First-principles data

Q: What does HSE give for Al on Si's site next to Au on Si's site in diamond cubic Si (space group Fd-3m) (charge +1, spin 1/2, about Cs symmetry, nucleus: Si with 4 Si at 2.35 to 2.36 Å, 3.74 Å from the atom with the most spin, mean of 2 alike) (remark: the isotropic part lacks core polarization)?
A: The Si-29 contact hyperfine constant is -12.6 MHz and the anisotropic part b of the silicon-29 hyperfine interaction (where A∥ = a + 2b) is -4.42 MHz.

Task: estimate the PBEsol on HSE06 geometries result for a pair made of the H interstitial and P at the Si position (H_i–P_Si) in alpha-quartz SiO2 (charge -1, spin 1/2, about C1 symmetry, nucleus: Si with 4 O at 1.59 to 1.63 Å, 2.97 Å from the atom with the most spin) (remark: this charge is never the stable one; the isotropic part lacks core polarization).
Answer: Si-29 contact hyperfine constant -17.1 MHz and anisotropic part b of the silicon-29 hyperfine interaction (where A∥ = a + 2b) -1.71 MHz